Simulation summary

AM05 gives TaVC2 (P4/mmm) (remark: doubtful: it includes the strain energy of another functional's geometry) a formation energy per atom of -0.5 eV/atom.
r2SCAN meta-GGA predicts that TiHfLaNaO₆ (#216) has a formation energy per atom of -3.4 eV/atom.